When AlGa₂InN₂P₂ in P2, #3 is calculated with r2SCAN meta-GGA, the shortest distance from P to its first shell of neighbours is 2.294 Å and the longest distance from P to its first shell of neighbours is 2.430 Å. We ran r2SCAN meta-GGA on Ag₇AuCa₂P₄ in Pm, #6 and found that its shortest distance from P to its first shell of neighbours is 2.454 Å and its longest distance from P to its first shell of neighbours is 2.710 Å. We ran r2SCAN meta-GGA on AsGa₂In₂P₃ in Pm, #6 and found that its shortest distance from P to its first shell of neighbours is 2.371 Å and its longest distance from P to its first shell of neighbours is 2.561 Å. We ran rVV10 on CH₇P₇O₄ in Pc, #7 and found that its shortest distance from P to its first shell of neighbours is 1.420 Å and its longest distance from P to its first shell of neighbours is 2.281 Å.